Within rSCAN, Lu2GaAlO6 (space group R3) is found to have a computed smallest direct gap of 5.248 eV.
Within LDA+SOC, KCsTe (space group F-43m) (at the lattice parameters of CsKSe) is found to have a computed smallest direct gap of 2.388 eV.
Y2ZnSe4 (space group Fd-3m) was studied in PBE, where its computed smallest direct gap equals 0.193 eV.
Within GLLB-SC, SnPBr (space group P3m1) is found to have a computed smallest direct gap of 1.862 eV.
Within HSE06@PBE, Be2C (space group Fm-3m) (-1.5% uniaxial strain along [111]) is found to have a computed smallest direct gap of 4.961 eV.
KBiF6 (space group P42/mcm) was studied in PBEsol, where its computed smallest direct gap equals 2.995 eV.
ordered Si<sub>0.5</sub>Ge<sub>0.5</sub> (space group C2/c) was studied in PBE0@PBE, where its computed smallest direct gap equals 1.854 eV.
Within HSE06@PBE, TaF<sub>5</sub> (tantalum(V) fluoride) (space group I4/m) is found to have a computed smallest direct gap of 7.587 eV.